otherwise clean Si(001)-2×1, reaction SiHCl* → SiH* + Cl* (decomposition of an adsorbed fragment; the group's Cl moves to a surface Si atom that is two bonds from its site) bridging the two atoms of one dimer (Si and Si), 2.36 nm² cell by r2SCAN+rVV10 => zero-point correction to the activation barrier -0.03 eV, zero-point correction to the reaction energy -0.01 eV
the aqueous cleavage of the Si-O bond of Si(OH)F2-OSiH3 (a cluster model of SiO2) by water (helped by H2SO4), 3 further explicit waters, etchant at 1 mol/L, its parts already together, associative path by r2SCAN-D4/SMD//B3LYP-D4 (remark: this method missed its lab check; the change with temperature is unreliable) => log10 of the Eyring rate per bond in s⁻¹ (80 °C, 1 mol/L of preassociated etchant) 3.9, log10 of the Eyring rate per bond in s⁻¹ (160 °C, 1 mol/L of preassociated etchant) 3.7
amorphous multicomponent oxide with In, Ga and Zn cations in a mole ratio of 1:1:2, O atom (bonded to 1 In, 1 Ga and 1 Zn; 2.68 Å from the defect) at an O vacancy holding one H (charge +1; as H on metal; the missing O was bonded to 2 Ga and 1 Zn; nearest metals Ga at 1.8 Å, Ga at 2.1 Å, Ga at 3.2 Å, Zn at 3.4 Å and Zn at 3.4 Å) by DFT-r2SCAN (remark: such values missed their lab check; a learned potential made the glass; includes a lasting rearrangement of the glass) => quadrupole coupling C_Q of ¹⁷O -5.45 MHz, field-gradient asymmetry η 0.81
t-Hf₀.₅Zr₀.₅O₂ (101) slab in vacuum (P42/nmc, 6 cation layers), indexed on a 3.6 × 3.6 × 5.2 Å cell, Hf and Zr in alternate planes, bare, doped with 1 Ge for Hf per 45 Å² cell, dopants in the outermost cation layer by r2SCAN on r2SCAN+rVV10 geometries (remark: not checked against measurements) => solution energy (taking up rutile GeO2 and giving off monoclinic HfO2) 0.150 eV per Ge, change on doping in the vacuum-level step (face near the dopants minus far face) -0.01 eV